Nb5Tl2Te2 [P4/mmm]
functional: PBEsol
total magnetic moment per atom: 0.00 μ_B/atom

Ba2Pt2Al [Immm, #71]
functional: r2SCAN
total magnetic moment per atom: 0.00 μ_B/atom

RbMo2HgSb5 [I4/mcm, #140]
functional: r2SCAN
total magnetic moment per atom: 0.00 μ_B/atom

HfGeSe3 [Pnma, #62]
functional: r2SCAN+rVV10
total magnetic moment per atom: 0.00 μ_B/atom

Bi2Zr5O13 [P21/c, #14]
functional: PBEsol
total magnetic moment per atom: 0.00 μ_B/atom

Mg2Mn3O8 [R-3m, #166]
functional: r2SCAN+U
remark: the magnetic order is undecided
total magnetic moment per atom: 0.69 μ_B/atom

Bi3Ga5O12 [Pm, #6]
functional: r2SCAN
total magnetic moment per atom: 0.00 μ_B/atom

CaPbTe2 [I41/amd, #141]
functional: r2SCAN+rVV10
total magnetic moment per atom: 0.00 μ_B/atom

CaThB4C4 [P4/mnc, #128]
functional: r2SCAN
total magnetic moment per atom: 0.00 μ_B/atom

BiCuO3 [R3c, #161]
functional: r2SCAN
total magnetic moment per atom: 0.00 μ_B/atom

CuBO2 [Fddd, #70]
functional: r2SCAN
total magnetic moment per atom: 0.00 μ_B/atom

Ba7Ga3 [P63mc]
functional: r2SCAN+rVV10
total magnetic moment per atom: 0.28 μ_B/atom